Computed values

the cleavage by aqueous H3PO4 of the Si–N bond of Si(OH)2-NH in cyclic Si(OH)2NH(SiH2NH)2, a cluster model for silicon nitride (3 further explicit waters, etchant at 1 mol/L, associative path) was studied in PBE0-D3(BJ)/SMD//B3LYP-D4 (remark: this method missed its lab check), where its G_rel of the reactant complex (RC) at 25 °C, with the infinitely separated reactants set to zero equals 4.1 kJ mol⁻¹, its free energy of the Si–O bond-forming transition state TS1 relative to the isolated reactants at 25 °C equals 27.3 kJ mol⁻¹, its relative Gibbs energy of intermediate 1 (adduct, 25 °C, separated reactants = 0) equals 5.0 kJ mol⁻¹, its Gibbs free energy change from the separated reactants to the second intermediate, an adduct, at 25 °C equals 9.9 kJ mol⁻¹, its G_rel of the 2nd TS (H transfer, 25 °C, reference: reactants at infinite separation) equals 10.2 kJ mol⁻¹ and its Gibbs free energy change for forming the third intermediate (adduct) from the isolated reactants at 25 °C equals 10.3 kJ mol⁻¹.

Within ωB97M-V/C-PCM//B3LYP-D4, the aqueous oxidation of the Ge-Si bond of Ge(SiH3)F2-SiH3 (a cluster model of SiGe) by peracetic acid (3 further explicit waters, etchant at 1 mol/L, multistep oxidation) (remark: this method missed its lab check) is found to have a G_rel of the reactant complex (RC) at 25 °C, with the infinitely separated reactants set to zero of 22.2 kJ mol⁻¹, a G_rel of the Si–O bond-forming, H-transfer transition state TS1 (25 °C, zero at separated reactants) of 57.1 kJ mol⁻¹, a Gibbs free energy change from the isolated reactants to the first intermediate, in which the bond remains intact, at 25 °C of 42.8 kJ mol⁻¹, a Gibbs energy of the second reaction intermediate referenced to the infinitely separated reactants (after bond scission, with no group in its place, 25 °C) of 43.8 kJ mol⁻¹, a Gibbs energy of the third transition state relative to the separated reactants (Ge-O forms, O-O breaks and H transfer, 25 °C) of 70.8 kJ/mol and a ΔG(separated reactants → product complex) at 25 °C of -433.1 kJ mol⁻¹.

H3O⁺-promoted hydrolysis of the Ge–Cl bond of Ge(OH)3-Cl in aqueous acid (3 further explicit waters, etchant at 1 mol/L, associative path) was studied in PBE0-D3(BJ)/SMD//B3LYP-D4 (remark: this method missed its lab check; probably too high, as the hydronium must stay beside the bond), where its G_rel of the reactant complex (RC) at 25 °C, with the infinitely separated reactants set to zero equals 25.0 kJ mol⁻¹, its free energy of the Ge–O bond-forming transition state TS1 relative to the isolated reactants at 25 °C equals 47.1 kJ mol⁻¹, its relative Gibbs energy of intermediate 1 (adduct, 25 °C, separated reactants = 0) equals 43.0 kJ mol⁻¹, its Gibbs free energy change from the separated reactants to the second intermediate, an adduct, at 25 °C equals 65.8 kJ mol⁻¹, its Gibbs energy ΔG of the Ge–Cl bond-breaking transition state TS3 at 25 °C referenced to infinitely separated reactants equals 76.3 kJ mol⁻¹ and its ΔG(separated reactants → product complex) at 25 °C equals 47.3 kJ mol⁻¹.

acidic Ge–O hydrolysis (cluster: GeCl(OH)2-OGeH3, model for: GeO2, etchant: aq. H3O⁺) (3 further explicit waters, etchant at 1 mol/L, associative path) was studied in ωB97M-V/C-PCM//B3LYP-D4 (remark: this method missed its lab check), where its G_rel of the reactant complex (RC) at 25 °C, with the infinitely separated reactants set to zero equals 38.3 kJ mol⁻¹, its G_rel of the Ge–O bond-forming, H-transfer transition state TS1 (25 °C, zero at separated reactants) equals 44.3 kJ mol⁻¹, its relative Gibbs energy of intermediate 1 (adduct, 25 °C, separated reactants = 0) equals 44.0 kJ mol⁻¹, its G_rel of the 2nd TS (H transfer, 25 °C, reference: reactants at infinite separation) equals 40.9 kJ mol⁻¹, its Gibbs free energy change from the separated reactants to the second intermediate, an adduct, at 25 °C equals 44.4 kJ mol⁻¹ and its Gibbs energy ΔG of the Ge–O bond-breaking transition state TS3 at 25 °C referenced to infinitely separated reactants equals 59.8 kJ mol⁻¹.